Simulation summary

When In incorporated on the Ge sublattice (site 2 of 2) in Ge<sub>5</sub>HfN<sub>8</sub> [I-4, No. 82] (1 in every 10 substituted) is calculated with DFT-PBE, the calculated gap between filled and empty levels is 0.000 eV. We ran DFT-PBEsol on AlIn<sub>2</sub>Sb<sub>3</sub> [P3m1, No. 156] and found that its calculated gap between filled and empty levels is 0.000 eV. We ran rev-vdW-DF2 on As incorporated on the O sublattice (site 3 of 3) in Pb<sub>2</sub>MgO<sub>3</sub> [P4mm, No. 99] (x_As = 16.7%) and found that its calculated gap between filled and empty levels is 0.000 eV. We ran DFT-PBE on a neutral Sb-on-Al antisite (site 2 of 3) in In2Al3AsSb4 [Cm] (30-atom cell) and found that its calculated gap between filled and empty levels is 0.000 eV. When a neutral missing C atom (site 1 of 2) in SnC [P6<sub>3</sub>mc, No. 186] (simulation box of 32 atoms) is calculated with r²SCAN+rVV10, the calculated gap between filled and empty levels is 0.000 eV. We ran PBE+D3(BJ) on As incorporated on the S sublattice in tetragonal SiS<sub>2</sub> (x_As = 6.25%) (remark: doubtful) and found that its calculated gap between filled and empty levels is 0.820 eV. When Bi substituting for Te in PbSnSTe [R3m] (1 in 7) is calculated with DFT (LDA), the calculated gap between filled and empty levels is 0.000 eV. When Cd incorporated on the Ga sublattice in In<sub>3</sub>GaN<sub>4</sub> [P-43m, No. 215] (1 in every 4 substituted) is calculated with DFT-PBE, the calculated gap between filled and empty levels is 0.000 eV.